formula  case  theory  remark  minimum N(molecule)–H(surface) distance [angstrom]  height of the precursor Ru atom above the topmost heavy atom of the undisturbed layer [angstrom]  Q_Bader(adsorbate) [e]
amorphous SiO2 film surface with an areal OH density of 4.1/nm²  (ethylcyclopentadienyl)(pyrrolyl)ruthenium adsorbed on a full inhibitor layer of acetic acid (bound by AcOH + OH* → C2H3O2* + H2O; 3.4 per nm²), less one molecule per cell,, surface cell area 1.45 nm²  r²SCAN+rVV10  one patch of a glass that a learned potential made; the slab has a lower form  1.63  0.3  0.08